Simulation summary

## Mg3Cd4S5Se2 [R3m]
PBEsol results
computed band gap: 1.47 eV